Computed values

| formula | system | method | remark | result |
|---|---|---|---|---|
| InGaZnO₄ in a low-density amorphous state at 5.53 g/cm³ | O atom (neighbours Zn at 1.88 Å (which has 3 O), Ga at 1.89 Å (4 O), Zn at 2.07 Å (4 O), Zn at 2.09 Å (4 O); 2.21 Å from the defect) at an O vacancy (charge +2; the missing O was bonded to 2 Ga and 3 Zn; nearest metals Zn at 2.1 Å, Ga at 2.2 Å, Zn at 2.4 Å, Zn at 2.4 Å and Ga at 2.8 Å), smeared by 1 eV, energy axis anchored to the peak position measured for ZnO | r2SCAN with a full core hole | such values missed their lab check; a learned potential made the glass; includes a lasting rearrangement of the glass | O K-edge absorption threshold (taken at a cross-section of 0.25 Mb) 532.80 eV; spectral centroid Ec of the oxygen K-edge absorption in the range 528 to 548 eV 538.62 eV; position of the 1st of 2 absorption peaks at the O K edge 535.0 eV; energy position of oxygen K-edge XANES peak 2 of 2 541.9 eV |
| a-InGaZnO (In:Ga:Zn = 2:1:2) | O atom (neighbours Zn at 1.95 Å (which has 4 O), In at 2.06 Å (5 O), In at 2.16 Å (5 O), In at 2.64 Å (6 O)), melt-quench model no. 4, without defects, 1 eV smearing, energy calibration from the experimental ZnO peak position | LAK with a full core hole on r2SCAN geometries | such values missed their lab check; a learned potential made the glass | O K-edge absorption threshold (taken at a cross-section of 0.25 Mb) 531.56 eV; spectral centroid Ec of the oxygen K-edge absorption in the range 528 to 548 eV 537.97 eV; position of the 1st of 3 absorption peaks at the O K edge 533.5 eV; energy position of oxygen K-edge XANES peak 2 of 3 536.3 eV; O K-edge absorption peak energy (3rd of 3 peaks) 537.9 eV |
| amorphous In-Zn-O with In:Zn = 1:1 | O atom (neighbours Zn at 2.01 Å (which has 4 O), In at 2.12 Å (5 O), In at 2.24 Å (5 O)), melt-quench model no. 1, without defects, 1 eV smearing, energy calibration from the experimental ZnO peak position | r2SCAN with a full core hole | such values missed their lab check; a learned potential made the glass | O K-edge absorption threshold (taken at a cross-section of 0.25 Mb) 531.10 eV; spectral centroid Ec of the oxygen K-edge absorption in the range 528 to 548 eV 538.24 eV; position of the 1st of 2 absorption peaks at the O K edge 532.7 eV; energy position of oxygen K-edge XANES peak 2 of 2 537.9 eV |
| a-InGaZnO (In:Ga:Zn = 1:1:4) | O atom (neighbours Zn at 1.96 Å (which has 4 O), In at 2.06 Å (5 O), Zn at 2.07 Å (5 O), Zn at 2.24 Å (5 O)), melt-quench model no. 3, without defects, 1 eV smearing, energy calibration from the experimental ZnO peak position | r2SCAN with a full core hole | such values missed their lab check; a learned potential made the glass | O K-edge absorption threshold (taken at a cross-section of 0.25 Mb) 531.33 eV; spectral centroid Ec of the oxygen K-edge absorption in the range 528 to 548 eV 538.26 eV; position of the 1st of 2 absorption peaks at the O K edge 534.0 eV; energy position of oxygen K-edge XANES peak 2 of 2 539.4 eV |